- W(110) (clean surface), reaction Hf(NMe2)4 → C8H23HfN4* + H* (by C-H scission; Hf(NMe2)4 = tetrakis(dimethylamido)hafnium) at a full inhibitor layer of 1-hexene (bound by BuCHCH2 → C6H11* + ½ H2; 3.4 per nm²), 1.48 nm² surface unit cell, gas-phase pressure of 10 Pa: transition-state theory on r2SCAN+rVV10 (remark: not checked against measurements; assumes that the H is carried off; the inhibitors move aside, over an unknown barrier; with estimated vibrations) log10 of the site-normalized net reaction rate in s⁻¹ at 150 °C, with competing channels neglected -14.1, log10 of the site-normalized net reaction rate in s⁻¹ at 250 °C, with competing channels neglected -12.7, log10 of the site-normalized net reaction rate in s⁻¹ at 350 °C, with competing channels neglected -11.7
- bare TiN(100), reaction [C7H5O2]* + Ru(tmm)(CO)3 → [C7H5O2]Ru(tmm)(CO)2* + CO (Ru(tmm)(CO)3 = tricarbonyl(trimethylenemethane)ruthenium) at a full inhibitor layer of benzoic acid (bound by PhCOOH → C7H5O2* + ½ H2; 5.6 per nm²), 1.78 nm² cell: r2SCAN+rVV10 (remark: not checked against measurements; a structure isn't fully relaxed; from a constrained structure, not a true saddle; its electronic state is in doubt; other bonds change too) TS energy relative to separated reactants 15.39 eV, energy barrier with respect to the adsorbed state 15.82 eV
- amorphous HfO2 with 6.7 OH per 100 Å² of surface, (cyclopentadienyl)indium adsorbed on a full inhibitor layer of (dimethylamino)trimethylsilane (bound by SiMe3(NMe2) + H* → SiC3H9* + C2H7N; 2.5 per nm²), less one molecule per cell,, 1.19 nm² surface unit cell, gas-phase pressure of 10 Pa: transition-state theory on optB88-vdW//r2SCAN+rVV10 (remark: not checked against measurements; one patch of a glass that a learned potential made; with estimated vibrations) log10 θeq of the intact molecule at 250 °C, neglecting reactions -4.6
- Cu(111) (clean surface), bis(ethylcyclopentadienyl)ruthenium adsorbed on a full inhibitor layer of 1,2-ethanedithiol (bound by ethanedithiol → C2H5S2* + ½ H2; 6.1 per nm²), less one molecule per cell,, cell footprint 1.48 nm²: transition-state theory on optB88-vdW//r2SCAN+rVV10 (remark: not checked against measurements; the reference layer relaxed to a lower form; with estimated vibrations) Arrhenius activation energy for molecular desorption (250 °C) 0.94 eV, log10 of the rate coefficient for molecular desorption in s⁻¹ at 150 °C 7.1, log10 of the rate coefficient for molecular desorption in s⁻¹ at 250 °C 9.2, log10 of the rate coefficient for molecular desorption in s⁻¹ at 350 °C 10.7
- Ru(0001) (clean surface), H2O adsorbed on a full inhibitor layer of isopropanol (bound by iPrOH → C3H7O* + ½ H2; 3.8 per nm²), cell footprint 1.57 nm²: optB88-vdW//r2SCAN+rVV10 (remark: r2SCAN+rVV10 missed its lab check on layers' densities and losses; includes a rearrangement of the surface) non-dissociative adsorption energy (negative if bound) -0.52 eV
- methyl-functionalized amorphous SiO2 (model of SiOCH) with 2.8 Si-CH3/nm² and 1.4 OH/nm², reaction O-H* + Ir(MeCp)(chd) → O-Ir(chd)* + MeCpH (Ir(MeCp)(chd) = (1,3-cyclohexadiene)(methylcyclopentadienyl)iridium), 1.45 nm² surface unit cell, gas-phase pressure of 10 Pa: transition-state theory on rev-vdW-DF2//r2SCAN+rVV10 (remark: this method missed its lab check on sticking probabilities; one patch of a glass that a learned potential made; the slab may have a lower form) log10 of the site-normalized net reaction rate in s⁻¹ at 150 °C, with competing channels neglected -11.3, log10 of the site-normalized net reaction rate in s⁻¹ at 250 °C, with competing channels neglected -8.6, log10 of the site-normalized net reaction rate in s⁻¹ at 350 °C, with competing channels neglected -7.2, log10 of the site-normalized net reaction rate in s⁻¹ at 450 °C, with competing channels neglected -6.3